DFT results

[vdW-DF-cx] PdAlSn (space group F-43m) (remark: doubtful: it includes the strain energy of another functional's geometry): energy of mixing from PdAl2 and PdSn2 in the Fm-3m structure = 7.912 meV/atom